Computed values

Task: estimate the HSE06 hybrid DFT result for Mg at the position of one Hf atom in amorphous HfO2 between Ru(0001) electrodes (2.9 angstrom from the electrode's outer atomic plane at interface no. 1, bonding partners 5 O and 3 Ru, 10.5×10¹³ per square centimetre) (remark: one site in one model; includes a wider rearrangement of the stack; another form of the defect shifts it differently; run without spin; only its sign was checked against measurements).
Answer: shift of the electron barrier (positive if the effective work function rises) 0.58 eV